Calculated properties

At the r2SCAN level, molybdenum(VI) oxide (space group R-3c) shows a theoretical E_gap of 0.68 eV. As measured, MoO3 (Pnma) has a band gap of 2.9 eV (direct).
According to HSE06, PtMn3B2 (space group Fmm2) has a theoretical E_gap of 0.00 eV.
According to AM05, Ti2GeSi2 (space group Immm) has a theoretical E_gap of 0.00 eV.
According to LDA, MgZn2N2 (space group P-3m1) ((0001) biaxial strain, ε = +2%) has a theoretical E_gap of 0.35 eV.
According to HSE06, Cu2MgSnS2Se2 (space group C2) has a theoretical E_gap of 1.31 eV.
According to DD-r²SCANH, Li2TlAsI6 (space group R-3) (+2% uniaxial strain along [0001]) has a theoretical E_gap of 3.08 eV.
According to RS-DDH, SnPtS3Te (space group Pm) has a theoretical E_gap of 1.05 eV.
At the DD-RSH-CAM level, orthorhombic GeS (space group Pnma) (+1.5% shear strain between [010] and [100]) shows a theoretical E_gap of 1.70 eV. Experiment gives unstrained GeS (Pnma) a band gap of 1.8 eV (300 K).